CaRhSi(001) slab [No. 129]
functional: r²SCAN
surface energy σ: 0.51 J m-2

Bi3InO6 [Ia-3]
functional: r²SCAN
total magnetic moment per atom: 0.00 Bohr magnetons per atom

KH4F5 [I-42m], (001) surface
functional: r2SCAN+rVV10
surface energy σ: 0.17 J m-2

ThTcRuP2(001) slab [No. 119]
functional: RPBE
remark: on the Th side of (001), nearest to P and Th
dissociation barrier of adsorbed N2 (RPBE): 0.46 eV
RPBE energy of the N2 dissociation transition state relative to the gas-phase molecule and clean surface: -0.11 eV
E_ads(dissociated N2, adjacent fragments, RPBE): -1.70 eV

TlHfTeSe [No. 156]
functional: r²SCAN
density: 7.99 g/cc
formation energy ΔEcp relative to the most competing phases: 66 meV atom⁻¹
E_coh: 4.20 eV/atom
N(EF): 0.56 per eV per atom

Na3BaH5 [No. 63]
functional: r²SCAN
density: 2.44 g/cc
formation energy ΔEcp relative to the most competing phases: 47 meV atom⁻¹
E_coh: 2.24 eV/atom

Li4TeI2 [No. 164]
functional: r2SCAN+rVV10
average volume per atom: 27.9 Å3/atom

NaBa2Pt [No. 156]
functional: r2SCAN+rVV10
average volume per atom: 46.9 Å3/atom

LaPt6B2 [No. 12]
functional: r²SCAN
total magnetic moment per atom: 0.00 Bohr magnetons per atom

ScAsTe [No. 63]
functional: PBE
total magnetic moment per atom: 0.00 Bohr magnetons per atom

HfZrReCu(111) slab [No. 216], differently terminated
functional: r2SCAN+rVV10
surface energy σ: 2.31 J m-2

SrPdGa3 [No. 63]
functional: r²SCAN
density: 6.65 g/cc
formation energy ΔEcp relative to the most competing phases: -30 meV atom⁻¹
E_coh: 3.54 eV/atom
N(EF): 0.27 per eV per atom

MgGaB3 [R-3m], (0001) surface
functional: r²SCAN
surface energy σ: 0.52 J m-2

KBBr4 [P4/nbm]
functional: r2SCAN+U ΔSCF
energy separation from the Eu²⁺ 5d level up to the CBM: 1.32 eV

SrUN2 [No. 166]
functional: r2SCAN, with faces that PET-OMat relaxed and DFT didn't
formation energy of a 5 nm nanoparticle (slabs relaxed with an MLIP only): -1.325 eV/atom

LaNiGaGe2(112) slab [No. 107]
functional: RPBE
RPBE activation energy for H2 dissociation from the gas phase: 0.19 eV
RPBE energy of the H2 dissociation transition state relative to the gas-phase molecule and clean surface: 0.19 eV

Ho2NiAuSb2 [No. 115]
functional: PBEsol
E_form: -0.84 eV/atom

aluminum-doped 4H-SiC with a doping concentration of 10^18.9 cm⁻³, annealed at 1200 °C after growth at 2000 °C, an anion share of 0.5 and a hydrogen pressure of 10^−1 bar
functional: HSE06 defect energies with PBEsol corrections in mass action
remark: hydrogen from H2 or its compound with the anion, whichever gives it the lower chemical potential
decimal logarithm of the hole number density per cubic centimetre: 17.74
log10 of the number of compensating elementary charges per cm³: 14.74
decimal logarithm of the solubility in atoms per cubic centimetre: 19.99
thermodynamic supersaturation: -0.909 eV

CsTh3Sb4 [R-3m], (0001) surface, another cut
functional: PBE
surface energy σ: 0.51 J m-2

doped GaIn3P4 (3e16 cm⁻³, 1.4 µm thick)
functional: VASP (mBJ)
breakdown voltage (BV): 64.0 V
log10(J_tunnel) at VBR: -16.2 A/cm²
Eth for electron-initiated impact ionization: 3.18 eV
drift velocity of electrons at the breakdown electric field: 0.512 10⁷ cm/s
E-field for a hole avalanche coefficient βp of 10⁴ cm⁻¹: 0.541 MV/cm

L12 Pt3Zn(111) slab
functional: PBE
workfunction: 5.17 eV

Sr2MgTeO6 [No. 12]
functional: r²SCAN
density: 5.65 g/cc
formation energy ΔEcp relative to the most competing phases: -64 meV atom⁻¹
E_coh: 5.01 eV/atom

CaTiCl6(0001) slab [No. 149]
functional: band alignment in G0W0 (on r2SCAN's bands)
IP (G0W0): 9.50 eV
E_vac − E_CBM (G0W0, most stable face): 4.91 eV

La2TbAl6 [No. 191]
functional: r²SCAN
E_form: -0.50 eV/atom